Simulation summary

formula, symmetry, system, theory, remark, result
Nb4B2SnS(11-20) slab, P-6m2, 4.9 Å thick film, r2SCAN+SOC, doubtful: it includes the strain energy of another functional's geometry, surface energy γ 2.43 J m-2
Rh4Cu2Ag3, Immm, -, DFT-r2SCAN, -, cell volume per atom 14.5 Å^3/atom